Simulation summary

Crystal & Space group & System & Functional & Result & measured \\
\hline
SnPd₅As & P4/mmm & - & r2SCAN meta-GGA & volumetric mass density 10.60 g cm⁻³; mean nearest-neighbor separation 2.604 Å; unit cell dimension a 4.029 Å; cell parameter along the c axis 7.006 Å; average distance from the Sn site to its 12 nearest neighbors 2.847 Å & - \\
MgZn2SSe2 & P3m1 & - & r2SCAN meta-GGA & volumetric mass density 5.181 g cm⁻³; mean nearest-neighbor separation 2.610 Å; unit cell dimension a 3.737 Å; cell parameter along the c axis 9.142 Å; average distance from the Zn site to its 6 nearest neighbors 2.632 Å & - \\
HfZrLiAg & P4mm & - & r2SCAN meta-GGA & volumetric mass density 8.028 g cm⁻³; mean nearest-neighbor separation 2.865 Å; unit cell dimension a 3.129 Å; cell parameter along the c axis 8.125 Å; average distance from the Li site to its 14 nearest neighbors 3.161 Å & - \\
AlAs & P4/nmm & - & rVV10 & volumetric mass density 3.620 g cm⁻³; mean nearest-neighbor separation 2.564 Å; unit cell dimension a 4.056 Å; cell parameter along the c axis 5.684 Å; average distance from the Al site to its 4 nearest neighbors 2.564 Å & AlAs (F-43m): density = 3.79 g/cm³ (298 K) \\
RuMo₂Nb₃ & P4/mmm & - & r2SCAN meta-GGA & volumetric mass density 9.647 g cm⁻³; mean nearest-neighbor separation 2.763 Å; unit cell dimension a 3.197 Å; cell parameter along the c axis 9.628 Å; average distance from the Nb site to its 8 nearest neighbors 2.772 Å & - \\
Ga₂Ag₂SSe₃ & R3m & - & r2SCAN+D3(BJ) & volumetric mass density 5.773 g cm⁻³; mean nearest-neighbor separation 2.487 Å; unit cell dimension a 3.651 Å; cell parameter along the c axis 46.66 Å; average distance from the Ag site to its 4 nearest neighbors 2.618 Å & - \\
NaCl-type magnesium selenide & - & [001] axis strained uniaxially by +3.6% & r2SCAN meta-GGA & volumetric mass density 4.103 g cm⁻³; mean nearest-neighbor separation 2.715 Å; shortest center-to-vertex distance in the Se coordination polyhedron 2.715 Å; longest Se–neighbour distance in the first coordination sphere 2.835 Å; average strain perpendicular to the loading direction -0.755 % & unstrained MgSe (halite type, Fm-3m): density = 4.27 g/cm³ \\
barium metavanadate & Pbam & - & HSE06 hybrid DFT & volumetric mass density 4.657 g cm⁻³; mean nearest-neighbor separation 1.805 Å; unit cell dimension a 6.702 Å; cell parameter along the b axis 10.52 Å; cell parameter along the c axis 3.391 Å; average distance from the V site to its 6 nearest neighbors 2.055 Å & - \\
Ba5SSe4 & Immm & - & r2SCAN meta-GGA & volumetric mass density 4.773 g cm⁻³; mean nearest-neighbor separation 3.282 Å; unit cell dimension a 4.666 Å; cell parameter along the b axis 6.607 Å; cell parameter along the c axis 23.35 Å; average distance from the Ba site to its 6 nearest neighbors 3.302 Å & - \\
Sr2InTaO6 & C2/m & - & DFT (PBEsol) & volumetric mass density 7.069 g cm⁻³; mean nearest-neighbor separation 2.098 Å; unit cell dimension a 9.885 Å; cell parameter along the b axis 5.728 Å; cell parameter along the c axis 5.767 Å; conventional-cell β 125.3 ° & - \\
ZnSrTeO₅ & C2/c & - & HSE06 hybrid DFT & volumetric mass density 5.468 g cm⁻³; mean nearest-neighbor separation 1.990 Å; unit cell dimension a 6.873 Å; cell parameter along the b axis 9.398 Å; cell parameter along the c axis 7.452 Å; conventional-cell β 114.5 ° & - \\
ScYO₂ & R3̄m & - & DFT (PBEsol) & volumetric mass density 4.212 g cm⁻³; mean nearest-neighbor separation 2.068 Å; unit cell dimension a 3.536 Å; cell parameter along the c axis 18.12 Å; average distance from the Y site to its 6 nearest neighbors 2.284 Å & - \\
Cu₂TeI₃Br₃ & P1 & - & r2SCAN+D3(BJ) & volumetric mass density 5.080 g cm⁻³; mean nearest-neighbor separation 2.442 Å; unit cell dimension a 6.939 Å; cell parameter along the b axis 7.100 Å; cell parameter along the c axis 7.751 Å; mean nearest-neighbour distance of Br 2.348 Å & - \\
AgCuO₂ & Pmna & - & DFT (PBEsol) & volumetric mass density 6.857 g cm⁻³; mean nearest-neighbor separation 1.963 Å; unit cell dimension a 5.183 Å; average distance from the Cu site to its 4 nearest neighbors 1.897 Å & - \\
PbLiSeI & R3m & - & r2SCAN meta-GGA & volumetric mass density 6.035 g cm⁻³; mean nearest-neighbor separation 2.937 Å; unit cell dimension a 4.275 Å; cell parameter along the c axis 21.91 Å; average distance from the Li site to its 6 nearest neighbors 2.950 Å & - \\
Ge₂TeS₂Se & Cm & - & rVV10 & volumetric mass density 3.857 g cm⁻³; mean nearest-neighbor separation 2.368 Å; unit cell dimension a 11.06 Å; cell parameter along the b axis 6.178 Å; cell parameter along the c axis 6.160 Å; conventional-cell β 121.7 ° & - \\